Computed values

the gas-phase ion-pair formation e⁻ + CoI(CO)2 → Co(CO)2⁺ + I⁻ + e⁻; r2SCAN-D4//ωB97X-D3(BJ) (remark: not checked against measurements); 0 K thermochemical threshold energy: 7.08 eV
gas-phase dissociative ionization e⁻ + Si(SiMe3)F2 → SiF2⁺ + SiMe3 + 2 e⁻; r2SCAN-D4//ωB97X-D3(BJ) (remark: not checked against measurements); 0 K thermochemical threshold energy: 12.01 eV